| crystal | space group | system | functional | remark | result |
|---|---|---|---|---|---|
| Pb$_{2}$TeO$_{5}$ | P$\bar{1}$ | neutral Te-on-Pb antisite (site 2 of 2), 32-atom cell, from the pure elements | r²SCAN-L | doubtful: it includes the strain energy of another functional's geometry | formation energy 0.36 eV |
| BiGaTeO$_{6}$ | P312 | - | DFT-r2SCAN | - | volume 12.8 Å³/atom |
| La$_{2}$Pd$_{2}$SiAs | P$\bar{6}$m2 | (11$\bar{2}$0) surface, 8.6 Å film | DFT-r2SCAN | - | work function 3.75 eV |
| La$_{2}$AgAs$_{2}$S | C2/m | - | DFT-r2SCAN | - | calculated band gap 0.67 eV |
| Ga$_{5}$AlNP$_{5}$ | Pm | neutral P-on-Ga antisite (site 4 of 5), 24-atom cell | DFT-r2SCAN | doubtful: the k-points may have missed a band edge, or a crossing of bands | calculated gap between filled and empty levels 0.087 eV |
| SrNi$_{2}$Si$_{2}$N | I4/mmm | neutral missing N atom, 30-atom cell, from the pure elements | DFT-HSE06 | doubtful: it includes the strain energy of another functional's geometry | formation energy 2.54 eV |
| In2Ga2N3As | Cm | neutral As-on-Ga antisite (site 1 of 2), 32-atom cell, from the pure elements | DFT-HSE06 | doubtful: it includes the strain energy of another functional's geometry | formation energy 3.18 eV |
| CuPN2 | I-42d | As substituting for N, 1 in 20 | DFT-HSE06 | doubtful: two programs disagree under PBEsol | substitution energy 3.39 eV |
| Au$_{6}$Cu$_{5}$ | Immm | (001) surface, 5.9 Å film | DFT-r2SCAN | - | density of states within about 0.2 eV of the Fermi level 0.265 states/eV per atom |
| Sr$_{4}$SnO$_{6}$ | R$\bar{3}$c | Sb-for-Sn substitution, 1 in 4 | LC-ωPBE | doubtful: the cell isn't fully relaxed | calculated widest gap near the Fermi level 5.322 eV; calculated gap between filled and empty levels 5.322 eV; net spin moment of the cell 1 μB; largest spin moment on one atom 0.220 μB |
| W$_{2}$Ru$_{3}$Ir$_{3}$ | P$\bar{6}$m2 | Hf-for-W substitution (site 1 of 2), 1 in 6 | MACE-MPA-0 (machine-learned potential) | - | substitution energy -0.69 eV |
| KNaNbOF$_{5}$ | P4/nmm | (100) surface, 8.9 Å film | DFT-HSE06 | - | electron affinity 3.33 eV |
| Ga$_{2}$Al$_{2}$PSb$_{3}$ | Cm | (010) surface, 8.4 Å film | DFT-PBEsol | - | surface energy 0.59 J/m2 |
| Hf$_{2}$Mn$_{3}$Ga | P6$_{3}$/mmc | (10$\bar{1}$0) surface, 8.5 Å film | DFT-r2SCAN | - | magnetic moment 1.41 μB/atom |
| In$_{2}$GaTe$_{2}$Se | I4mm | neutral missing Te atom (next to 4 Ga and 2 In), 30-atom cell | DFT-r2SCAN | - | density of states within about 0.4 eV of the Fermi level 0.305 states/eV per atom |
| NaLiH2Se2 | Pnn2 | - | DFT-r2SCAN | - | volume 22.2 Å³/atom |
| RbCl$_{2}$F | Cm | Br-for-F substitution, 1 in 9 | DFT-HSE06 | - | calculated widest gap near the Fermi level 3.756 eV; calculated gap between filled and empty levels 3.756 eV |
| AlB$_{6}$N$_{7}$ | C2 | neutral missing Al atom, 56-atom cell, from the pure elements | DFT-r2SCAN | - | formation energy 6.67 eV |
| Ga$_{3}$B$_{2}$As$_{5}$ | Imm2 | neutral missing As atom (next to 2 B and 2 Ga), 50-atom cell, from the pure elements | DFT (LDA) | doubtful: it includes the strain energy of another functional's geometry | formation energy 3.05 eV |
| CsRbInBiI$_{6}$ | F$\bar{4}$3m | - | DFT-r2SCAN | - | formation energy -1.16 eV/atom |
| Sc$_{4}$Te$_{3}$Se | Pm$\bar{3}$m | - | PET-OMat-S (machine-learned potential) | - | formation energy -1.18 eV/atom |
| Sc5SiS4 | I4/m | (110) surface, 11.6 Å film | MS-B86bl | - | density of states within about 0.2 eV of the Fermi level 0.488 states/eV per atom |
| MoWCo$_{4}$Ni$_{2}$ | Cmmm | - | SevenNet-0 (machine-learned potential) | - | transverse speed of sound in a polycrystal 2.452 km/s; elastic Debye temperature 361.1 K |
| SrCaBi$_{6}$ | P4/mmm | neutral Bi-on-Ca antisite, 32-atom cell | DFT-r2SCAN | doubtful | density of states within about 0.4 eV of the Fermi level 0.565 states/eV per atom |